First-principles data

crystal	space group	functional	result
malayaite (CaSnSiO5)	-	r2SCANh	magnetic moment per atom 0.00 μB/atom
InAlTe3 (indium aluminum telluride)	Cc	an optimally tuned hybrid with spin-orbit coupling	calculated energy band gap 1.72 eV